DFT results

When LiFe6P4 in P-6m2 is calculated with PBE, the net magnetic moment μ is 0.52 μ_B/atom.

When WSnS2Te2 in Imm2 (-0.5% equibiaxial strain in (100)) is calculated with PBEsol, the atomic volume is 27.4 A^3/atom.

We ran PBE+D3(BJ) on TaWS3Se in P3m1 and found that its density of states N(E) averaged over approximately E_F ± 0.2 eV is 0.426 states/eV per atom.

We ran PBEsol on WN in P6_3mc (uniaxial strain ∥ [0001]: +2%, transverse dimensions constant) and found that its density of states N(E) averaged over approximately E_F ± 0.4 eV is 0.413 states/eV per atom, its strain energy E_s is 9.112 meV atom⁻¹ and its uniaxial tensile stress (negative in compression) is 14.78 GPa.

We ran HSE06@PBE on HfZrO4 in P-4m2 (uniaxially strained by -3% along [001]) and found that its calculated energy gap is 5.97 eV.

When AlNbO4 in P-4m2 is calculated with PBE, the ε(0) is 186.1. When AlNbO4 (C2/m) is measured, the static permittivity is 12 (ceramic, microwave frequency).

We ran PBE on TaSn in P-3m1 (remark: doubtful) and found that its density of states N(E) averaged over approximately E_F ± 0.2 eV is 0.650 states/eV per atom.

When GeSi2 in P-3m1 (-1% biaxial strain in the (0001) plane) is calculated with GFN1-xTB (tight binding) (remark: without LO-TO splitting), the highest optical phonon frequency at Γ is 451 cm-1.

We ran vdW-DF-cx on CdPbAsCl in P3m1 (pressurized to 1.5 GPa) and found that its atomic volume is 25.6 A^3/atom.

When W4VN5 in I4/m is calculated with PBEsol, the cell parameter a is 6.849 Å, the lattice constant c is 4.228 Å, the density is 14.34 g/cm^3, the nearest-neighbor distance averaged over all atoms is 2.101 Å, the minimum distance from W to its nearest neighbors is 2.134 Å and the distance from W to its farthest first-shell neighbor is 2.314 Å.

We ran r²SCAN on Mo3IrCuAl3 in P3m1 (remark: doubtful: it includes the strain energy of another functional's geometry) and found that its formation enthalpy is -0.14 eV per atom.

When K2NiV2O7 in P2 is calculated with PBE+U, the cell parameter a is 8.630 Å, the lattice parameter b is 5.643 Å, the lattice constant c is 8.635 Å and the lattice angle β of the conventional cell is 91.70 deg.